Simulation summary

Within r2SCAN, Sc3ZnCa3S8 in No. 166 is found to have a C_abs/V of a small sphere in water (400–700 nm) of 1.6 μm²/μm³ and a C_abs/V of a small sphere in water (700–1350 nm) of 3.6 μm²/μm³.
C12H10O4S2 in No. 2 was studied in r2SCAN+rVV10, where its electron effective mass m_n* (density of states) equals 3.7 m_0, its effective conduction band density of states (300 K) equals 1.8e+20 cm^-3, its energy separation to the next conduction band equals 1.14 eV, its effective mass of holes equals 7.2 m_0, its valence-band density-of-states effective mass equals 6.6 m_0 and its valence-band effective DOS at 300 K equals 4.2e+20 cm^-3.
GaRhRuNb in No. 119 was studied in r2SCAN, where its principal EFG component V_zz at the Nb site equals -0.38 ×10²¹ V/m², its Nb-site field-gradient asymmetry parameter equals 0.00, its magnitude of C_Q(Nb) equals 2.97 MHz, its highest Nb NQR frequency equals 0.495 MHz, its principal EFG component V_zz at the Ru site equals 2.70 ×10²¹ V/m² and its Ru-site field-gradient asymmetry parameter equals 0.00.
Within r2SCAN, AlAuV in No. 129 is found to have a V/N of 15.3 Å^3/atom.